First-principles data

At the transition-state theory on rev-vdW-DF2//r²SCAN+rVV10 level, the reaction OH* + BuCCH → C6H9* + H2O (BuCCH = 1-hexyne) on methyl-terminated amorphous SiO2 with residual OH (2.8 Si-CH3 and 1.4 OH per nm²), a model of SiOCH (1.45 nm² supercell, gas pressure 10 Pa) (remark: this method missed its lab check on sticking probabilities; one patch of a glass that a learned potential made; the slab may have a lower form; with estimated vibrations) shows a base-10 logarithm of the per-site net rate in s⁻¹ at 150 °C, assuming no competing reactions of -18.6, a base-10 logarithm of the per-site net rate in s⁻¹ at 250 °C, assuming no competing reactions of -15.3, a base-10 logarithm of the per-site net rate in s⁻¹ at 350 °C, assuming no competing reactions of -13.0 and a base-10 logarithm of the per-site net rate in s⁻¹ at 450 °C, assuming no competing reactions of -11.3.
At the transition-state theory on HSE06-D3(BJ)//r²SCAN+rVV10 level, the reaction O-H* + MoCp2H2 → O-MoH2(C5H5)* + CpH (MoCp2H2 = bis(cyclopentadienyl)dihydridomolybdenum) on β-Si3N4(0001) surface with OH and NH densities of 6.0 and 6.0 nm⁻², respectively (1.50 nm² supercell, gas pressure 10 Pa) (remark: r2SCAN+rVV10 missed its lab check on sticking probabilities; the slab has a lower form) shows a base-10 logarithm of the per-site net rate in s⁻¹ at 150 °C, assuming no competing reactions of -12.0, a base-10 logarithm of the per-site net rate in s⁻¹ at 250 °C, assuming no competing reactions of -9.9, a base-10 logarithm of the per-site net rate in s⁻¹ at 350 °C, assuming no competing reactions of -8.5 and a base-10 logarithm of the per-site net rate in s⁻¹ at 450 °C, assuming no competing reactions of -7.5.
At the transition-state theory on rev-vdW-DF2//r²SCAN+rVV10 level, the reaction Ru(dmbd)(CO)3 → C9H9O3Ru* + H* (by C-H scission; Ru(dmbd)(CO)3 = tricarbonyl(2,3-dimethylbutadiene)ruthenium) at a full inhibitor layer of butanethiol (bound by BuSH → C4H9S* + ½ H2; 5.7 per nm²) on Ru (0001), bare (1.57 nm² supercell, gas pressure 10 Pa) (remark: not checked against measurements; a structure isn't fully relaxed; from a constrained structure, not a true saddle; the final products' energy is unknown; with estimated vibrations) shows a base-10 logarithm of the per-site net rate in s⁻¹ at 150 °C, assuming no competing reactions of -82.6, a base-10 logarithm of the per-site net rate in s⁻¹ at 250 °C, assuming no competing reactions of -67.4 and a base-10 logarithm of the per-site net rate in s⁻¹ at 350 °C, assuming no competing reactions of -57.0.
According to transition-state theory on optB88-vdW//r²SCAN+rVV10, the reaction [C2H3O2]* + MoO2Cl2 → Cl* + [C2H3O2]MoO2Cl* at a full inhibitor layer of acetic acid (bound by AcOH → C2H3O2* + ½ H2; 7.4 per nm²), less one molecule per cell, on W (110), bare (1.48 nm² supercell, gas pressure 10 Pa) (remark: not checked against measurements; from a constrained structure, not a true saddle; the product can fall back, so it assumes a further step that takes 1 s; with estimated vibrations) has a base-10 logarithm of the per-site net rate in s⁻¹ at 250 °C, assuming no competing reactions of -12.8, a base-10 logarithm of the per-site net rate in s⁻¹ at 400 °C, assuming no competing reactions of -13.1 and a base-10 logarithm of the per-site net rate in s⁻¹ at 550 °C, assuming no competing reactions of -13.3.
At the transition-state theory on r²SCAN+rVV10 level, the reaction GeCl4 → GeCl3* + Cl* on amorphous Al2O3 surface bearing 7.2 OH groups per nm² (1.11 nm² supercell, gas pressure 10 Pa) (remark: this method missed its lab check on sticking probabilities; a lower path may exist; a product has no bond to the surface, and might desorb; includes a surface proton's move; one patch of a glass that a learned potential made; the product can fall back, so it assumes a further step that takes 1 s; the saddle may be that of another motion; the slab has a lower form; with estimated vibrations) shows a base-10 logarithm of the per-site net rate in s⁻¹ at 150 °C, assuming no competing reactions of -0.9, a base-10 logarithm of the per-site net rate in s⁻¹ at 250 °C, assuming no competing reactions of -3.1, a base-10 logarithm of the per-site net rate in s⁻¹ at 350 °C, assuming no competing reactions of -4.8 and a base-10 logarithm of the per-site net rate in s⁻¹ at 450 °C, assuming no competing reactions of -6.0.
According to transition-state theory on r²SCAN+rVV10, the reaction Hthd → C11H19O2* + H* (by C-H scission; Hthd = 2,2,6,6-tetramethyl-3,5-heptanedione (enol)) on bare Mo(110) (1.54 nm² cell, gas at 10 Pa) (remark: this method missed its lab check on sticking probabilities; assumes that the H is carried off; with estimated vibrations) has a base-10 logarithm of the per-site net rate in s⁻¹ at 150 °C, assuming no competing reactions of 4.3, a base-10 logarithm of the per-site net rate in s⁻¹ at 250 °C, assuming no competing reactions of 4.2, a base-10 logarithm of the per-site net rate in s⁻¹ at 350 °C, assuming no competing reactions of 4.2 and a base-10 logarithm of the per-site net rate in s⁻¹ at 450 °C, assuming no competing reactions of 4.2.
According to transition-state theory on rev-vdW-DF2//r²SCAN+rVV10, the reaction C3H9OSi* + H* → C3H10OSi at a full inhibitor layer of chlorotrimethylsilane (bound by SiMe3Cl + H* → SiC3H9* + HCl; 2.5 per nm²) on amorphous HfO2 with 6.7 OH per nm² (1.19 nm² cell) (remark: r2SCAN+rVV10 missed its lab check on layers' densities and losses; one patch of a glass that a learned potential made) has a base-10 logarithm of the per-site net rate in s⁻¹ at 150 °C, assuming no competing reactions of -4.7, a base-10 logarithm of the per-site net rate in s⁻¹ at 250 °C, assuming no competing reactions of -0.3, a base-10 logarithm of the per-site net rate in s⁻¹ at 350 °C, assuming no competing reactions of 2.6 and a base-10 logarithm of the per-site net rate in s⁻¹ at 450 °C, assuming no competing reactions of 4.7.